DFT results

indium gallium zinc oxide in P2/m, no. 10, O vacancy (VO), Ga and Zn ordered in rows, charge +2, on the O site with 1 Ga at 1.94 Å and 3 In at 2.21 to 2.23 Å, atom: Ga with 4 O at 1.83 to 1.89 Å, 5.1 Å from the defect / HSE06 ΔSCF on r2SCAN geometries (remark: such values missed their lab check, which had only other elements) / core-level Ga 2p binding-energy shift (relative to the perfect crystal) 0.88 eV